Computed values

[evGW0 from r2SCAN] cubic germanium telluride: Eg^dir (evGW₀) = 0.43 eV
[evGW0 from r2SCAN] LiBe2AlS4 (space group P21/c): Eg^dir (evGW₀) = 5.89 eV
[evGW0 from r2SCAN] (PH4)Cl·3HF (space group R3): Eg^dir (evGW₀) = 9.86 eV